DFT results

We ran LDA on PBEsol geometries on C atoms randomly occupying interstitial sites in cobalt disilicide (CoSi$_{2}$) in Fm-3m (2.9 per 100 lattice sites, begun near sites of Co, with those atoms pushed between the sites instead) and found that its energy change per interstitial atom on starting instead at the ML-potential-chosen site is 0.23 eV and its change in energy per interstitial if begun instead on the site that a DFT search chose is 0.14 eV.